Task: estimate the MACE-MPA-0 (machine-learned potential) result for Li2 Mg1 Si1 Te4 (I-42m) (uniaxially strained by +2% along [100]).
Answer: mean atomic volume 31.0 A^3/atom

Task: estimate the r2SCAN0 result for ordered MgSe0.5Te0.5 (R-3m).
Answer: computed E_g (direct) 3.165 eV